MgLaPd2Ge2 [P-3m1], (10-10) surface, 7.5 Å film by SevenNet-l3i5 (machine-learned potential) => surface formation energy 1.1 J m-2
(010)-oriented Mo3CoNi2Si3 surface [Imm2, orthorhombic], d_slab = 8.1 Å by MS-B86bl (remark: doubtful: it includes the strain energy of another functional's geometry) => surface formation energy 1.9 J m-2
(110)-oriented Y3Sc7 surface [C2/m, monoclinic], d_slab = 9.0 Å by r²SCAN => surface formation energy 1.2 J m-2
(100)-oriented WRhPt surface [I4mm, tetragonal], d_slab = 11.0 Å by GGA-PBEsol => surface formation energy 3.0 J m-2
(110)-oriented IrPt8 surface [I4/mmm, tetragonal], d_slab = 11.7 Å by GGA-PBEsol => surface formation energy 2.2 J m-2
(10-10)-oriented W2Fe3P surface [P63/mmc, hexagonal], d_slab = 8.2 Å by r²SCAN => surface formation energy 2.9 J m-2
(100)-oriented Fe4CoPt3 surface [I4/mmm, tetragonal], d_slab = 9.4 Å by HISS (remark: doubtful: it includes the strain energy of another functional's geometry) => surface formation energy 1.5 J m-2
(110)-oriented Ca2AuBi surface [Fm-3m, cubic], d_slab = 10.6 Å by GGA-PBEsol => surface formation energy 0.6 J m-2
(110)-oriented Ti2Mo2Ru surface [I4/mmm, tetragonal], d_slab = 8.7 Å by rev-vdW-DF2 (remark: doubtful: it includes the strain energy of another functional's geometry) => surface formation energy 2.8 J m-2
(10-10)-oriented BaCrS3 surface [P63/mmc, hexagonal], d_slab = 22.8 Å by GGA-PBEsol => surface formation energy 0.3 J m-2
(100)-oriented Ti2Si surface [I4/mcm, tetragonal], d_slab = 12.2 Å by HSE (remark: doubtful: it includes the strain energy of another functional's geometry) => surface formation energy 3.0 J m-2
(101)-oriented Y5PtAu4 surface [P4/mmm, tetragonal], d_slab = 10.4 Å by GGA-PBEsol => surface formation energy 1.4 J m-2